Simulation summary

According to r2SCAN meta-GGA, BaCdP4O12 (P21/c) has a non-SOC r2SCAN band gap of 5.41 eV.
According to r2SCAN meta-GGA, orthorhombic thallium bromide TlBr2 (#52) has a non-SOC r2SCAN band gap of 1.75 eV.
According to r2SCAN meta-GGA, tetragonal copper zinc oxide Cu2ZnO4 (#88) has a non-SOC r2SCAN band gap of 0.32 eV.
At the r2SCAN meta-GGA level, triclinic C20H18I2N2O6Pd (#2) shows a non-SOC r2SCAN band gap of 2.16 eV.
According to r2SCAN meta-GGA, trigonal BaPtTeO6 (#149) has a non-SOC r2SCAN band gap of 2.62 eV.
According to r2SCAN meta-GGA, triclinic C30H20Cl2 (#2) has a non-SOC r2SCAN band gap of 1.71 eV.
According to r2SCAN meta-GGA, MgCdS2 (P4/mmm) has a non-SOC r2SCAN band gap of 0.73 eV.
At the r2SCAN meta-GGA level, trigonal barium silver gallium selenide Ba7AgGa5Se15 (#159) shows a non-SOC r2SCAN band gap of 2.60 eV.
According to r2SCAN meta-GGA, monoclinic C7H5ClN4O (#14) has a non-SOC r2SCAN band gap of 3.72 eV.
According to r2SCAN meta-GGA, monoclinic Ba2Zn2ClF7 (#11) has a non-SOC r2SCAN band gap of 5.24 eV.
At the r2SCAN meta-GGA level, triclinic C12H19BO4 (#2) shows a non-SOC r2SCAN band gap of 3.71 eV.
At the r2SCAN meta-GGA level, tetragonal hafnium nickel aluminum antimonide Hf2Ni2AlSb (#122) shows a non-SOC r2SCAN band gap of 0.64 eV.
At the r2SCAN meta-GGA level, monoclinic C3H5AgOS2 (#14) shows a non-SOC r2SCAN band gap of 2.01 eV.
At the r2SCAN meta-GGA level, trigonal Cs3HF2 (#164) shows a non-SOC r2SCAN band gap of 3.67 eV.
At the r2SCAN meta-GGA level, triclinic C13H3BBr6F2N2S (#2) shows a non-SOC r2SCAN band gap of 1.41 eV.
According to r2SCAN meta-GGA, orthorhombic C12H8Br2O (#37) has a non-SOC r2SCAN band gap of 3.43 eV.
According to r2SCAN meta-GGA, orthorhombic La-Ta-Pt-Sn compound LaTaPt2Sn2 (#31) has a non-SOC r2SCAN band gap of 0.70 eV.
At the r2SCAN meta-GGA level, tetragonal Cs2SrP4O12 (#82) shows a non-SOC r2SCAN band gap of 6.43 eV.
At the r2SCAN meta-GGA level, Na6CdO4 (P42/nmc) shows a non-SOC r2SCAN band gap of 1.92 eV.
At the r2SCAN meta-GGA level, monoclinic GaTa(PO4)2(SO4) (#9) shows a non-SOC r2SCAN band gap of 4.01 eV.
At the r2SCAN meta-GGA level, RbTlSrCl6 (P-31c) shows a non-SOC r2SCAN band gap of 3.08 eV.
According to r2SCAN meta-GGA, monoclinic CsK(NO3)2 (#15) has a non-SOC r2SCAN band gap of 3.72 eV.
At the r2SCAN meta-GGA level, Na4TlBr5 (Immm) shows a non-SOC r2SCAN band gap of 3.34 eV.
At the r2SCAN meta-GGA level, Sn3GeSe4 (Pm) shows a non-SOC r2SCAN band gap of 0.80 eV.
According to r2SCAN meta-GGA, BaAl2Te2Se2 (Cccm) has a non-SOC r2SCAN band gap of 2.51 eV.
According to r2SCAN meta-GGA, orthorhombic rubidium beryllium titanium selenide Rb2BeTiSe4 (#70) has a non-SOC r2SCAN band gap of 1.92 eV.
At the r2SCAN meta-GGA level, SnSi7N10 (Pc) shows a non-SOC r2SCAN band gap of 3.11 eV.
According to r2SCAN meta-GGA, monoclinic CsLa(CO3)2 (#15) has a non-SOC r2SCAN band gap of 4.83 eV.
According to r2SCAN meta-GGA, monoclinic copper iridium sulfide CuIrS2 (#10) has a non-SOC r2SCAN band gap of 0.20 eV.
At the r2SCAN meta-GGA level, monoclinic PbPt(PO4)2 (#12) shows a non-SOC r2SCAN band gap of 1.94 eV.
At the r2SCAN meta-GGA level, triclinic C14H11NO4S (#2) shows a non-SOC r2SCAN band gap of 2.51 eV.
According to r2SCAN meta-GGA, monoclinic SnAs2O4 (#14) has a non-SOC r2SCAN band gap of 2.89 eV.